Calculated properties

When LiGaS2 (Pmmm) is calculated with GGA-PBEsol, the lowest optical phonon at the zone centre (negative if imaginary) is -159.6 cm⁻¹.
When TiRuIrAl (P4mm) (-1.5% uniaxial strain along [001]) is calculated with GGA-PBEsol, the lowest optical phonon at the zone centre (negative if imaginary) is 147.1 cm⁻¹.
We ran PET-OMat-S (machine-learned potential) on Ir3MnN (Pm-3m) (remark: not the ground state) and found that its lowest optical phonon at the zone centre (negative if imaginary) is -177.0 cm⁻¹.
When BaY2HfO6 (R32) is calculated with MACE-MPA-0 (machine-learned potential), the lowest optical phonon at the zone centre (negative if imaginary) is -234.5 cm⁻¹.
We ran bond-order (force field) on zinc-blende GaAs (uniaxial ε_[110] = +3%, ε⊥ = 0) and found that its lowest optical phonon at the zone centre (negative if imaginary) is 294.0 cm⁻¹.
When CuAu-ordered GaAs0.5Sb0.5 (+2.4% (001) biaxial strain) is calculated with GGA-PBEsol, the lowest optical phonon at the zone centre (negative if imaginary) is 60.07 cm⁻¹.
We ran GFN1-xTB (tight binding) on SiC (P6_3/mmc) and found that its lowest optical phonon at the zone centre (negative if imaginary) is 43.38 cm⁻¹.
We ran CHGNet 0.3.0 (machine-learned potential) on CsKWF6 (F-43m) and found that its lowest optical phonon at the zone centre (negative if imaginary) is -29.59 cm⁻¹.
When Pb2HgS2Se (P3m1) is calculated with PET-MAD-S 1.6 (machine-learned potential), the lowest optical phonon at the zone centre (negative if imaginary) is 41.80 cm⁻¹.
We ran vdW-DF on a 2D sheet of IrO2 (in-plane εxx = εyy = +2%) and found that its lowest optical phonon at the zone centre (negative if imaginary) is 385.9 cm⁻¹.
We ran PET-OMat-S+D3(BJ) (machine-learned potential) on K2MgMnF6 (C2/m) and found that its lowest optical phonon at the zone centre (negative if imaginary) is 83.16 cm⁻¹.
We ran SevenNet-0 (machine-learned potential) on Ba2TiPbO6 (Amm2) and found that its lowest optical phonon at the zone centre (negative if imaginary) is 69.31 cm⁻¹.